DFT-PBEsol predicts that ordered CaNiSi₀.₇₅Ge₀.₂₅ [R3, No. 146] has a density of electronic states g(E) within roughly 0.4 eV on either side of the Fermi level of 0.389 states/eV per atom. DFT-r2SCAN predicts that C₈H₆N₂O₂S₄ [P1̄, No. 2] (pressure: 1.5 GPa) has a m_e* of 0.79 mₑ. DFT (LDA) gives TaPtSe4 [P-3m1] (remark: doubtful: it includes the strain energy of another functional's geometry) an E_form of -0.56 eV/atom. DFT-HSE06 predicts that NaBaLaBr₆ (sodium barium lanthanum bromide) [P3, No. 143] has a ρ of 4.649 g/cm^3, a mean NN distance of 3.119 Å, a cell parameter a of 8.181 Å, a c of 4.799 Å and a mean distance d_avg of the 9 nearest atoms from the Ba site of 3.332 Å. DFT-r2SCAN predicts that ordered In₀.₅Al₀.₅Sb₀.₅As₀.₅ [Pmm2, No. 25] has a lowest optical-branch frequency at the BZ center (negative for an imaginary mode) of 63.18 cm⁻¹. DFT-PBEsol predicts that La6CuAuAl6Si4 [P-62m] has a density of electronic states g(E) within roughly 0.4 eV on either side of the Fermi level of 0.475 states/eV per atom. SCAN predicts that InGaAlSb₃ (indium gallium aluminum antimonide) [I4mm, No. 107] (remark: doubtful: it includes the strain energy of another functional's geometry) has an E_form of 0.03 eV/atom. WC predicts that ordered Hf₀.₅Zr₀.₅O₂ [I4₁/a, No. 88] (under biaxial strain of +1% in the (001) plane) has a calculated lowest direct band-gap energy E_dir of 4.128 eV.